Simulation summary

PET-OMat-S+D3(BJ) (machine-learned potential) gives Cu3Al2GaSe6 in C2 a modulus of rigidity (Hill average) of 21.02 GPa, a VRH Young's modulus of 53.24 GPa and a Hill-averaged Poisson ratio of 0.266.
DFT (PBEsol) predicts that RuPt4Ni3 in I4/mmm has a volume per atom of 13.2 Å^3/atom.
TPSS predicts that Ga2Al2NP3 in Cm (+1% biaxial strain in the (100) plane) has a calculated minimum direct band gap of 0.562 eV.
DFT (LDA) gives Ti2AlRuN4 in P-6m2 a calculated Eg of 0.00 eV.
PBEsol+SOC predicts that Cr2MoCu12 in I4/m has a magnetic moment of 0.48 μ_B/atom.
HISS predicts that Sc4SbS2 in Cmcm ((001) plane strained biaxially by -4.5%, remaining dimensions unchanged) has a calculated Eg of 0.00 eV.
hybrid DFT (HSE06) predicts that Co2Pb5 in R-3m (at the lattice parameters of Pt2Pb5) has an average DOS within approximately ±0.2 eV of the Fermi level of 0.476 states/eV per atom.
DFT (PBEsol) gives Mn2AlGaN in P4/mmm (at the lattice parameters of Mn2RuGaN) a calculated Eg of 0.00 eV.